At the rev-vdW-DF2//r2SCAN+rVV10 level, the reaction [C5H7O2]* + Ru(dmpd)2 → dmpd* + [C5H7O2]Ru(dmpd) (Ru(dmpd)2 = bis(2,4-dimethylpentadienyl)ruthenium) at a full inhibitor layer of acetylacetone (enol) (bound by Hacac + NH2* → C5H7O2* + NH3; 3.4 per nm²) on amorphous Si3N4 with 4.3 NH2 and 4.3 NH per nm² (1.16 nm² cell) (remark: not checked against measurements; from a constrained structure, not a true saddle; its edge-sharing tetrahedra may be unusually reactive; one patch of a glass that a learned potential made; the slab has a lower form) shows an apparent barrier (transition state vs. separated reactants) of 7.21 eV and an activation barrier from the adsorbed state of 7.83 eV.

According to DFT (LDA), Li and B co-doped wurtzite ZnO (25% and 25% of cation sites, respectively) (unstressed, disorder represented by a single Zn24Li12B12O48 quasirandom cell) (remark: the same calculation in r2SCAN+rVV10 missed its lab check) has an ε∞,⊥ of 3.63 and a high-frequency dielectric constant parallel to the c axis of 3.70.

According to harmonic transition-state theory on r2SCAN+rVV10//rev-vdW-DF2, the reaction TiBr* + H* → Ti* + HBr* on Si-terminated C54-TiSi2(111) (remark: the same calculation in rev-vdW-DF2 missed its lab check on barriers) has a log10 of the forward rate coefficient in s⁻¹ per surface site at 200 °C, for unit coverages of the reactants of -10.5, a log10 of the forward rate coefficient in s⁻¹ per surface site at 300 °C, for unit coverages of the reactants of -6.3, a log10 of the forward rate coefficient in s⁻¹ per surface site at 400 °C, for unit coverages of the reactants of -3.4 and a log10 of the backward rate constant in site⁻¹ s⁻¹ at 300 °C and unit coverages of 12.6.

According to r2SCAN-D4//ωB97X-D3(BJ), Cl⁻ production by DEA to gas-phase TaFCl2 with TaFCl as the neutral fragment (remark: not checked against measurements; a ground state's spin is unsure) has a thermodynamic threshold (T = 0 K) of 1.38 eV.

According to rev-vdW-DF2, the band of the rock of CH3 bonded to N (the lower in wavenumber of 2 such; 3 modes per cell) at the reacting site after the step O-H* + Hf(NEtMe)4 → O-Hf(NEtMe)3* + HNEtMe on Ge(100)-(2×1) surface made up of H–Ge–Ge–OH dimers with all OH groups on one side of the row (lateral cell size 1.3 nm²) (remark: not checked against measurements; the product may have lower forms) has an out-of-plane IR intensity per cell of 0.8 km/mol.

According to DFT-r2SCAN, a Ga atom (bonded to 4 O and 1 H; to 5 O without the defect; 1.64 Å from the defect) at an O vacancy holding one H (charge -1; as H on metal; the missing O was bonded to 3 Ga; nearest metals Ga at 1.6 Å, Ga at 1.9 Å, Ga at 2.4 Å, Ga at 3.2 Å and Ga at 3.5 Å) in amorphous Ga2O3 (remark: such values missed their lab check; a learned potential made the glass; metals trap two of the electrons, and in HSE06 such forms are almost never as stable as charge +1) has a ⁷¹Ga QCC (C_Q) of 16.2 MHz and an asymmetry parameter of the nuclear quadrupole interaction of 0.35.

At the HSE06 on r2SCAN geometries level, an O atom (bonded to 1 Ga and 3 Zn; 3.69 Å from the defect) at interstitial H (charge +1; as a hydroxyl; nearest metals Zn at 2.5 Å, Zn at 2.5 Å, Zn at 2.7 Å, Zn at 2.9 Å and Zn at 3.2 Å) in amorphous Ga-Zn oxide (Ga:Zn = 1:2) (remark: such values missed their lab check; a learned potential made the glass; includes a lasting rearrangement of the glass) shows a C_Q (e²qQ/h) of ¹⁷O of -1.93 MHz.

According to PBE0-D3(BJ)/SMD//B3LYP-D4 with no outer waters, the aqueous half-reaction [MoOF4(H2O)] + H⁺ + e⁻ ⇌ [MoOF3(HF)(H2O)] (remark: the same calculation in ωB97M-V/SMD missed its lab check; the method's mean absolute error on like measurements is 0.38 V) has an E° vs SHE of 0.33 V.

According to ωB97M-V//r2SCAN+rVV10, an inhibitor layer of ethanol (bound by EtOH + OH* → C2H5O* + H2O) on amorphous WO3 with 4.1 × 10¹⁴ OH/cm² (model of W native oxide) (lateral cell area: 1.46 nm²) (remark: r2SCAN+rVV10 missed its lab check on layers' densities and losses; one patch of a glass that a learned potential made; this layer may not form) has a ΔE_rxn per added molecule, 0 → 0.7 nm⁻² of -0.39 eV, a ΔE_rxn per added molecule, 0.7 → 1.4 nm⁻² of -0.38 eV, a ΔE_rxn per added molecule, 1.4 → 2 nm⁻² of -0.26 eV and a ΔE_rxn per added molecule, 2 → 2.7 nm⁻² of -0.17 eV.

According to r2SCAN+rVV10, B on Ge's site in α-GeTe in R3m has a nearest-neighbour B–Te distance, charge state +1 of 2.20 Å, a distance of the B atom from the lattice site, charge +1 of 1.10 Å, a nearest-neighbour B–Te distance, charge state 0 of 2.24 Å, a distance of the B atom from the lattice site, charge 0 of 0.87 Å, a nearest-neighbour B–Te distance, charge state -1 of 2.40 Å and a distance of the B atom from the lattice site, charge -1 of 0.46 Å.

At the DFT-PBEsol level, wurtzite-structure GaN with 33.3% of its cation sites occupied by Sc ((0001)-oriented film at +3% biaxial strain, single Ga32Sc16N48 special quasirandom structure, monodomain) (remark: the same calculation in r2SCAN+rVV10 missed its lab check) shows an effective piezoelectric coefficient d33,f of a clamped film along the film normal of 17.86 pm/V.

According to ωB97M-V/SMD//B3LYP-D4, the 3rd TS of Hf-O scission in HfO2 wet etching (etchant H2SO4, water solvent, cluster model Hf(OH)3-OHf(OH)3) (3 further explicit waters, etchant at 1 mol/L, its parts already together, a path on which the metal first binds the new group; at this point: Hf-O breaks) has a Hf-O WBO (bond to leaving group) of 0.06, an IAO partial charge of the central Hf of 1.82 e and a leaving-oxygen IAO charge of -0.68 e.